Mn4OF6 [P42/nmc]
functional: r2SCAN+U
phonon cut-off frequency ν_max: 554 cm-1
highest longitudinal-optic mode frequency at the Brillouin zone centre: 554 cm-1
arithmetic mean of the phonon frequencies: 250 cm-1
Debye temp. (from avg. phonon frequency): 479 K
maximum phonon gap: 0 cm-1
ZPE: 46.5 meV per atom

ZnSc2Se4 [Fd-3m]
functional: r2SCAN
phonon cut-off frequency ν_max: 309 cm-1
arithmetic mean of the phonon frequencies: 159 cm-1
Debye temp. (from avg. phonon frequency): 305 K
maximum phonon gap: 8 cm-1
ZPE: 29.6 meV per atom
constant-volume specific heat capacity at 298 K: 0.350 J g⁻¹ K⁻¹

GaRuO4 [P2_1/c]
functional: r2SCAN
phonon cut-off frequency ν_max: 780 cm-1
arithmetic mean of the phonon frequencies: 393 cm-1
Debye temp. (from avg. phonon frequency): 754 K
maximum phonon gap: 0 cm-1
ZPE: 73.1 meV per atom
constant-volume specific heat capacity at 298 K: 0.467 J g⁻¹ K⁻¹

6R-CaSi2 [R-3m]
functional: r2SCAN
phonon cut-off frequency ν_max: 449 cm-1
arithmetic mean of the phonon frequencies: 246 cm-1
Debye temp. (from avg. phonon frequency): 472 K
maximum phonon gap: 58 cm-1
ZPE: 45.7 meV per atom
constant-volume specific heat capacity at 298 K: 0.682 J g⁻¹ K⁻¹

Ag2GaAlO4 [P-3m1]
functional: r2SCAN
phonon cut-off frequency ν_max: 792 cm-1
highest longitudinal-optic mode frequency at the Brillouin zone centre: 792 cm-1
arithmetic mean of the phonon frequencies: 356 cm-1
Debye temp. (from avg. phonon frequency): 683 K
maximum phonon gap: 0 cm-1
ZPE: 66.2 meV per atom

Ru3Al2B2 [Cmmm]
functional: r2SCAN
phonon cut-off frequency ν_max: 818 cm-1
arithmetic mean of the phonon frequencies: 314 cm-1
Debye temp. (from avg. phonon frequency): 603 K
maximum phonon gap: 20 cm-1
ZPE: 58.4 meV per atom
constant-volume specific heat capacity at 298 K: 0.374 J g⁻¹ K⁻¹

RbZn(HSeO3)2Br [P2/c]
functional: r2SCAN
phonon cut-off frequency ν_max: 3190 cm-1
highest longitudinal-optic mode frequency at the Brillouin zone centre: 3188 cm-1
arithmetic mean of the phonon frequencies: 508 cm-1
Debye temp. (from avg. phonon frequency): 974 K
maximum phonon gap: 1868 cm-1
ZPE: 94.4 meV per atom

monticellite (CaMgSiO4) [Pnma]
functional: r2SCAN
phonon cut-off frequency ν_max: 1048 cm-1
highest longitudinal-optic mode frequency at the Brillouin zone centre: 1048 cm-1
arithmetic mean of the phonon frequencies: 440 cm-1
Debye temp. (from avg. phonon frequency): 845 K
maximum phonon gap: 198 cm-1
ZPE: 81.9 meV per atom
experiment: Debye temperature = 570 K (monticellite, from elastic constants)

Ba2SnBiAs [P21/m]
functional: r2SCAN+rVV10
remark: may be too low, without LO-TO splitting
phonon cut-off frequency ν_max: 222 cm-1

BiTeO4 [C2/c]
functional: r2SCAN
remark: has imaginary modes; may be too low, without LO-TO splitting
phonon cut-off frequency ν_max: 632 cm-1

Tl3Ga9O2S13 [P-6]
functional: r2SCAN
phonon cut-off frequency ν_max: 630 cm-1
highest longitudinal-optic mode frequency at the Brillouin zone centre: 630 cm-1
arithmetic mean of the phonon frequencies: 221 cm-1
Debye temp. (from avg. phonon frequency): 424 K
maximum phonon gap: 189 cm-1
ZPE: 41.1 meV per atom

DyCoSn2 [P-1]
functional: r2SCAN
phonon cut-off frequency ν_max: 261 cm-1
arithmetic mean of the phonon frequencies: 128 cm-1
Debye temp. (from avg. phonon frequency): 245 K
maximum phonon gap: 29 cm-1
ZPE: 23.8 meV per atom
constant-volume specific heat capacity at 298 K: 0.209 J g⁻¹ K⁻¹

K4(CO3)2·3H2O [C2/c]
functional: r2SCAN+rVV10
phonon cut-off frequency ν_max: 3391 cm-1
highest longitudinal-optic mode frequency at the Brillouin zone centre: 3391 cm-1
arithmetic mean of the phonon frequencies: 789 cm-1
Debye temp. (from avg. phonon frequency): 1513 K
maximum phonon gap: 1419 cm-1
ZPE: 146.7 meV per atom

AlCrS3 [Pnma]
functional: r2SCAN
phonon cut-off frequency ν_max: 510 cm-1
arithmetic mean of the phonon frequencies: 275 cm-1
Debye temp. (from avg. phonon frequency): 527 K
maximum phonon gap: 60 cm-1
ZPE: 51.1 meV per atom
constant-volume specific heat capacity at 298 K: 0.606 J g⁻¹ K⁻¹

HP-(VO)2P2O7
functional: r2SCAN+U
phonon cut-off frequency ν_max: 1297 cm-1
highest longitudinal-optic mode frequency at the Brillouin zone centre: 1297 cm-1
arithmetic mean of the phonon frequencies: 508 cm-1
Debye temp. (from avg. phonon frequency): 975 K
maximum phonon gap: 106 cm-1
ZPE: 94.5 meV per atom

Na2CdCl4 [Pbam]
functional: r2SCAN
phonon cut-off frequency ν_max: 257 cm-1
highest longitudinal-optic mode frequency at the Brillouin zone centre: 257 cm-1
arithmetic mean of the phonon frequencies: 139 cm-1
Debye temp. (from avg. phonon frequency): 267 K
maximum phonon gap: 0 cm-1
ZPE: 25.9 meV per atom